With DFT (r2SCAN), we obtain for a (100)-oriented surface of Ru₄Ir₄Co (I4/mmm, No. 139) (8.0 Å thick) (remark: doubtful) an electron work function of 4.56 eV.